First-principles data

In-Ga-O in the amorphous phase (In:Ga at. ratio 1:5), Ga atom (bonded to 4 O; to 5 O without the defect; 2.77 Å from the defect) at interstitial H (charge +1; as a hydroxyl; nearest metals Ga at 2.3 Å, Ga at 2.6 Å, Ga at 2.8 Å, Ga at 2.8 Å and Ga at 2.8 Å) by HSE06 on r²SCAN geometries (remark: such values missed their lab check; a learned potential made the glass) -> quadrupole coupling C_Q of ⁷¹Ga 12.3 MHz
Ga-Zn-O in the amorphous phase (Ga:Zn at. ratio 1:1), Ga atom (with a share of the trapped electrons; neighbours O at 1.89 and 1.96 Å; H at 1.64 Å; nearest metal Ga at 2.49 Å; 1.23 Å from the defect) at an O vacancy holding one H (charge -1; as H on metal; the missing O was bonded to 2 Ga and 1 Zn; nearest metals Ga at 1.2 Å, Ga at 1.8 Å, Zn at 2.1 Å, Ga at 3.4 Å and Ga at 3.7 Å) by LAK on r²SCAN geometries (remark: such values missed their lab check; a learned potential made the glass; metals trap two of the electrons) -> quadrupole coupling C_Q of ⁷¹Ga 19.8 MHz, field-gradient asymmetry η 0.78